r²SCAN gives CaSbO2Cl (space group P21/m, #11) (+2% (001) biaxial strain) an energy difference ΔE with respect to the unstrained lattice of 4.205 meV/atom and a half-trace of the in-plane stress tensor (compression negative) of 1.728 GPa.
GGA-PBEsol gives Cd6MgTe7 (space group R3m, #160) a ΔEf of -0.44 eV atom⁻¹.
revTPSS predicts that Sc2Te3 (scandium(III) telluride) (space group P21/m, #11) has an electron effective mass m* of 0.59 m_e.
r²SCAN gives ScZnRhO4 (space group Imma, #74) (+1.5% (100) biaxial strain) (remark: without LO-TO splitting) a highest phonon wavenumber at q = 0 (without LO–TO splitting) of 638 cm^-1.
r²SCAN gives PdCu2Al (space group F-43m, #216) (remark: without LO-TO splitting) a highest phonon wavenumber at q = 0 (without LO–TO splitting) of 283 cm^-1.
HSE predicts that Si3GeC6 (space group Cm) has a calculated energy band gap of 1.48 eV.
BEEF-vdW predicts that AuAgF6 (space group R-3, #148) (remark: doubtful: it relaxed to a cell whose proportions differ from the given one's by over 8%; without LO-TO splitting) has a highest phonon wavenumber at q = 0 (without LO–TO splitting) of 528 cm^-1.
r²SCAN predicts that GeTiO4 (space group Cmmm, #65) has a G_Hill of 132.8 GPa, an E_VRH of 336.4 GPa, a polycrystalline Poisson's ratio ν (Hill average) of 0.267, a longitudinal acoustic velocity (polycrystalline average) of 9.009 km/s and a speed of sound (shear waves, polycrystal) of 5.081 km/s.